First-principles data

gas-phase dissociation Si(tBu)F2 → SiF2 + tBu by r²SCAN-D4//ωB97X-D3(BJ) (remark: not checked against measurements) -> bond dissociation energy at 0 K 1.47 eV
the gas-phase dissociation MoCl2Br → MoCl2 + Br by ωB97M-V//ωB97X-D3(BJ) (remark: not checked against measurements) -> bond dissociation energy at 0 K 3.23 eV
the gas-phase dissociation HfCp2(OH) → HfCp2 + OH by r²SCAN-D4//ωB97X-D3(BJ) (remark: not checked against measurements; a ground state's spin is unsure) -> bond dissociation energy at 0 K 5.43 eV
RuH₂(CO)(g) dissociating to RuH₂(g) and CO(g) by CCSD(T)//ωB97X-D3(BJ) (remark: not checked against measurements) -> bond dissociation energy at 0 K 2.52 eV
the gas-phase dissociation NbMe3 → NbMe2 + CH3 by CCSD(T)//ωB97X-D3(BJ) (remark: not checked against measurements) -> bond dissociation energy at 0 K 2.80 eV
the gas-phase dissociation Si(nPr)Cl2 → Si(nPr)Cl + Cl by B2GP-PLYP-D3(BJ)//ωB97X-D3(BJ) (remark: not checked against measurements) -> bond dissociation energy at 0 K 3.41 eV
the gas-phase dissociation TaMeCl3 → TaCl3 + CH3 by PBE0-D3(BJ)//ωB97X-D3(BJ) (remark: not checked against measurements; a ground state's spin is unsure) -> bond dissociation energy at 0 K 2.87 eV
dissociation of ZnCl₂(PH₃) into ZnCl(PH₃) and Cl in the gas phase by PBE0-D3(BJ)//ωB97X-D3(BJ) (remark: not checked against measurements) -> bond dissociation energy at 0 K 4.48 eV